Computed values

With r2SCAN, we obtain for TaSi (I4<sub>1</sub>/amd) a formation energy of -0.17 eV per atom.

With DD-RSH-CAM, we obtain for ReCaF<sub>6</sub> (R-3m) (in the unit cell of SrReF<sub>6</sub>) a calculated band gap of 9.04 eV.

Calculations on V2CGe (R3m) with r2SCAN yield a resistivity at 300 K of 27.1 μΩ cm. Experiment gives V2CGe (P63/mmc) a resistivity of 36 μΩ cm (300 K).

Calculations on Nb<sub>2</sub>CrCN<sub>2</sub> (Immm) (+3% biaxial strain parallel to (010)) with PBEsol yield a net magnetic moment of 0.00 μB per atom.